compound & space group & system & functional & remark & energy of formation [eV] \\
\hline
intermetallic Nb8Al & Fmmm, #69 & neutral Nb vacancy (next to 1 Al and 13 Nb), supercell of 36 atoms, under aluminum-rich conditions & HSE06 & doubtful: it includes the strain energy of another functional's geometry & 3.08 \\
intermetallic Ca2Zn3Ga4Sn & P-4m2, #115 & neutral Sn on the Ca site, supercell size: 30 atoms, reference: pure elements & SevenNet-0 (machine-learned potential) & - & 1.89 \\
intermetallic Sc3Ir2NiSn3 & P31m, #157 & neutral Sn on the Ir site, supercell size: 27 atoms, reference: pure elements & PBEsol & doubtful & 1.71 \\
Ba5Al5P & P-6m2 & neutral Ba vacancy (9-fold site), 44-atom cell, from the pure elements & rVV10 & doubtful: it includes the strain energy of another functional's geometry & 0.58 \\
intermetallic Zr3Ti3Au2 & Pmm2, #25 & neutral Ti on the Zr site (site 1 of 2), supercell size: 32 atoms, reference: pure elements & MACE-MPA-0 (machine-learned potential) & - & 0.04 \\
Sr2Ir4SnSb3 (strontium iridium tin antimonide) & P-4m2, #115 & neutral Sb vacancy (4-fold site), supercell size: 30 atoms, reference: pure elements & r2SCAN-L & doubtful: it includes the strain energy of another functional's geometry & 2.25 \\
intermetallic YIrInGa4 & P4/mmm, #123 & neutral In on the Ga site, supercell size: 28 atoms, reference: pure elements & r2SCAN & - & 0.40 \\
Ti2Ni2Cu2InAl & P-4m2, #115 & neutral Ti vacancy (14-fold site), supercell size: 32 atoms, reference: pure elements & PBEsol & - & 2.27 \\
Sn3Ge2Si3 & P3m1 & neutral Si vacancy (site 3 of 3), 32-atom cell, from the pure elements & r2SCAN+SOC & doubtful: it includes the strain energy of another functional's geometry & -0.13 \\
copper mercury iodide & P-42m, #111 & neutral I vacancy, supercell size: 28 atoms, reference: pure elements & r2SCAN+D3(BJ)-ATM & - & 1.84 \\
CdHg4Te5 (cadmium mercury telluride) & I-4, #82 & neutral Cd on the Te site (next to 4 Hg), supercell size: 30 atoms, reference: pure elements & r2SCAN & doubtful & 2.06 \\
magnesium telluride & R-3m, #166 & neutral Te vacancy, supercell of 28 atoms, under magnesium-rich conditions & rVV10 & - & 1.52 \\